| Crystal | Method | Remark | Result |
|---|---|---|---|
| substitutional Ag on the Te site in freestanding 2H-MoTe2 monolayer | DFT-HSE06 | a lower bound, as the guest's own compounds aren't counted; not checked against measurements | defect formation energy in the neutral charge state, Mo-rich limit, bulk fcc Ag as the Ag reservoir 2.04 eV; defect formation energy in the neutral charge state, Te-rich limit, bulk fcc Ag as the Ag reservoir 2.54 eV |
| C on S's site in free-standing monolayer MoSSe (Janus 2H) | DFT-HSE06 | not checked against measurements | formation energy when neutral (from graphite and α-S) 3.99 eV |
| N2 on Se's site in free-standing monolayer 2H-WSe2 | rev-vdW-DF2 | the same atoms are lower as another defect; a lower bound, as the guest's own compounds aren't counted; not checked against measurements | energy of formation when neutral, tungsten-rich, taking nitrogen from N2 gas 2.25 eV; energy of formation when neutral, selenium-rich, taking nitrogen from N2 gas 2.99 eV |
| substitutional Cr on the S site in freestanding 2H-WS2 monolayer | r2SCAN+rVV10 | not checked against measurements | defect formation energy (DFE) at q = 0 vs. Cr(bcc) and S(α) 4.17 eV |
| substitutional W on the Te site in freestanding 2H-WTe2 monolayer | DFT-HSE06 | not checked against measurements | formation energy when neutral (from bcc W and solid Te) 4.88 eV; neutral defect formation energy (W-rich) 4.68 eV; neutral defect formation energy (Te-rich) 5.27 eV |
| substitutional Sb on the Mo site in freestanding 2H-MoSe2 monolayer | rev-vdW-DF2 | a lower bound, as the guest's own compounds aren't counted; not checked against measurements | neutral defect formation energy under Mo-rich conditions, with μ_Sb referenced to solid Sb 4.65 eV; neutral defect formation energy under Se-rich conditions, with μ_Sb referenced to solid Sb 2.80 eV |
| Mo on B's site in free-standing monolayer h-BN | rev-vdW-DF2 | depends on the cell's size; a lower bound, as the guest's own compounds aren't counted; not checked against measurements | E^f(q = 0) at the B-rich limit, Mo chemical potential set by bulk bcc Mo 7.02 eV; E^f(q = 0) at the N-rich limit, Mo chemical potential set by bulk bcc Mo 4.47 eV |
| bismuth adatom on free-standing single-layer 1T-SnS2 | rev-vdW-DF2 | depends on the cell's size; not checked against measurements | formation energy in the neutral charge state (μ_Bi from bulk Bi) 1.04 eV |
| S on Pd's site in free-standing monolayer PdS2 (pentagonal) | r2SCAN+rVV10 | not checked against measurements | formation energy when neutral (from α-S and fcc Pd) 1.98 eV; neutral defect formation energy (S-rich) 1.33 eV; neutral defect formation energy (Pd-rich) 2.30 eV |
| S interstitial within a freestanding 1T-HfS2 monolayer | r2SCAN+rVV10 | the same atoms are lower as another defect; depends on the cell's size; not checked against measurements | E_f (q = 0) vs. α-S 3.94 eV; neutral defect formation energy (Hf-rich) 6.55 eV; neutral defect formation energy (S-rich) 3.94 eV |
| substitutional Au on the S site in freestanding 2H-MoS2 monolayer | r2SCAN+rVV10 | not checked against measurements | formation energy when neutral (from fcc Au and α-S) 3.55 eV |
| Sb_Ga point defect in suspended monolayer GaTe | DFT-HSE06 | a lower bound, as the guest's own compounds aren't counted; not checked against measurements | neutral defect formation energy under Ga-rich conditions, with μ_Sb referenced to solid Sb 1.98 eV; neutral defect formation energy under Te-rich conditions, with μ_Sb referenced to solid Sb 1.05 eV |